First-principles data

When an orthorhombic Cu2SnS2Se(1 1 0) slab (Cmc21, #36) (11.6 Å thick layer) is calculated with PET-OMat-S (machine-learned potential), the surface energy per unit area is 0.37 J m⁻².
When an orthorhombic Al3PAs2(0 1 0) slab (Imm2, #44) (17.9 Å thick layer) is calculated with MACE-MPA-0+D3(BJ) (machine-learned potential), the surface energy per unit area is 0.88 J m⁻².
When a monoclinic Ta2WMo6(1 1 0) slab (C2/m, #12) (8.4 Å thick layer) is calculated with GGA-PBEsol, the surface energy per unit area is 3.48 J m⁻².
We ran HSE12s on a tetragonal TiNi4(1 1 0) slab (I4/m, #87) (11.9 Å thick layer) (remark: doubtful: it includes the strain energy of another functional's geometry) and found that its surface energy per unit area is 2.19 J m⁻².
We ran rVV10 on the (110) surface of Al2CO (I-42d) (7.8 Å film) (remark: doubtful: it includes the strain energy of another functional's geometry) and found that its surface energy per unit area is 2.10 J m⁻².
We ran r²SCAN on a trigonal GaAlPAs(11-20) slab (P3m1, #156) (5.9 Å thick layer) and found that its surface energy per unit area is 0.84 J m⁻².
When a rhombohedral LaAgAl4Ge2(10-10) slab (R-3m, #166) (3.7 Å thick layer) is calculated with r²SCAN (remark: doubtful: it includes the strain energy of another functional's geometry), the surface energy per unit area is 1.18 J m⁻².
When the (100) surface of Ag7Cu (Cmmm) (19.4 Å film) is calculated with EAM (force field), the surface energy per unit area is 1.05 J m⁻².
When an orthorhombic CdHg2SeTe2(1 0 0) slab (Imm2, #44) (4.5 Å thick layer) is calculated with MACE-MPA-0 (machine-learned potential), the surface energy per unit area is 0.10 J m⁻².
We ran GGA-PBEsol on the (001) surface of BaCuSi (P213) (13.1 Å film) and found that its surface energy per unit area is 0.85 J m⁻².
We ran r²SCAN on a tetragonal ScPd5Zn4(1 1 0) slab (P4/mmm, #123) (9.0 Å thick layer) and found that its surface energy per unit area is 1.16 J m⁻².
We ran HSE on a tetragonal Mg8Bi(1 1 0) slab (I4/mmm, #139) (13.7 Å thick layer) (remark: doubtful: it includes the strain energy of another functional's geometry) and found that its surface energy per unit area is 0.75 J m⁻².